formula; symmetry; system; functional; remark; result
orthorhombic intermetallic CoFe5; Amm2, No. 38; +2.4% axial strain in the [100] direction; DFT-PBEsol; doubtful; "maximum first-shell bond length around cobalt 2.448 Å; average Poisson strain -0.306 %"
monoclinic intermetallic Sc2Fe2CoAl; C2/m, No. 12; +2% isotropic strain within the (100) plane; DFT-PBEsol; -; "maximum first-shell bond length around cobalt 2.500 Å; strain perpendicular to the (100) plane -2.231 %"
orthorhombic intermetallic VIrRhCo; Pmmm, No. 47; external pressure of 2 GPa; DFT-r2SCAN; -; "maximum first-shell bond length around cobalt 2.645 Å; volumetric change -0.668 %"
orthorhombic intermetallic CoNiCu3; Imm2, No. 44; external pressure of 20 GPa; DFT-PBEsol; -; "maximum first-shell bond length around cobalt 2.442 Å; volumetric change -8.247 %"
CoNi2Se4; C2/m; +1% biaxial strain in the (010) plane; DFT-r2SCAN; -; "maximum first-shell bond length around cobalt 2.788 Å; strain perpendicular to the (010) plane -0.878 %"
monoclinic zirconium cobalt germanide (Zr2CoGe2); C2/m, No. 12; external pressure of 5 GPa; DFT-r2SCAN; -; "maximum first-shell bond length around cobalt 2.423 Å; volumetric change -2.994 %"
FeCo10Ni; Pmm2; at 20 GPa; DFT-PBEsol; -; "maximum first-shell bond length around cobalt 2.407 Å; volumetric change -7.067 %"
orthorhombic intermetallic CoPt6Fe5; Cmmm, No. 65; -; DFT-PBEsol; -; maximum first-shell bond length around cobalt 2.651 Å